Calculated properties

Crystal, Functional, Remark, Thermochemical threshold energy at 0 K [eV]
gas-phase electron-impact dissociative ionization e + PtCl3 → PtCl2⁺ + Cl + 2e, r2SCAN-D4//ωB97X-D3(BJ), not checked against measurements, 12.44